Q: What does PBE0-D3(BJ) give for gaseous [YBr3]2?
A: The shortest Y–Br bond distance between the central atom and a ligand is 2.569 Å, the largest Y-Br separation between central Y and a ligand Br is 2.778 Å, the IAO net atomic charge on the central yttrium atom is 1.06 e, the QTAIM charge on the central Y is 2.05 e and the spacing between the two central atoms is 4.007 Å.